Simulation summary

Calculations on the band of the N-C stretch of CH2 bonded to C and N (mixed with the N-C stretch of CH3 bonded to N; skeletal bend at Hf bonded to three N and Si; 3 modes per cell) at the reacting site after the step Si-H* + Hf(NEtMe)4 → Si-Hf(NEtMe)3* + HNEtMe on Si(111), with one H on each top Si atom (1.2 nm² cell) with DFT (PBEsol) (remark: the product may have lower forms) yield an intensity-weighted centroid of the harmonic frequencies of 1166 1/cm.
Calculations on the band of the bend of CH bonded to two C and Hf (mixed with the C-C stretch of CH bonded to two C and Hf; the highest in wavenumber of 6 such; 2 modes per cell) at the reacting site after the step O-H* + HfCp(NMe2)3 → O-Hf(C5H5)(NMe2)2* + HNMe2 on (101)-oriented alpha-cristobalite SiO₂ with 4.9 Q3 Si-OH surface sites per nm² (cell area 1.6 nm²) with r²SCAN+rVV10 (remark: such values missed their lab check in r2SCAN+rVV10; the product may have lower forms) yield an intensity-weighted centroid of the harmonic frequencies of 1466 1/cm and an ω_harm (D in place of H) of 1349 1/cm.
Calculations on the band of the bend of OH bonded to two Al (the highest in wavenumber of 3 such; 6 modes per cell) at the reacting site before the step O-H* + Hf(MeCp)2Me(OMe) → O-Hf(MeCp)2(OMe)* + CH4 on hydroxylated α-Al₂O₃(0001) (15.3 bridging OH/nm²) (cell area 1.4 nm²) with rev-vdW-DF2 (remark: such values missed their lab check in r2SCAN+rVV10) yield an intensity-weighted centroid of the harmonic frequencies of 911 1/cm.
With rev-vdW-DF2, we obtain for the band of the antisymmetric N-H stretch of NH2 bonded to Hf and Si (mixed with the N-H stretch of weakly hydrogen-bonded NH bonded to two Si; one mode per cell) at the reacting site after the step N-H* + Hf(NEtMe)4 → N-Hf(NEtMe)3* + HNEtMe on β-Si3N4(0001) with 6.0 NH2 and 6.0 NH per nm² (1.5 nm² cell) (remark: such values missed their lab check in r2SCAN+rVV10; the product may have lower forms) a vibrational frequency in the harmonic approximation of 3416 1/cm.